[GGA-PBEsol] Pb₃CdSSe₃ (R3m, No. 160), -1% (0001) biaxial strain (remark: doubtful): mean electron mass = 0.20 electron masses
[GGA-PBEsol] rhombohedral Al4C3 (R-3m), +3.6% biaxial strain in the (11-20) plane (remark: doubtful): mean electron mass = 0.34 electron masses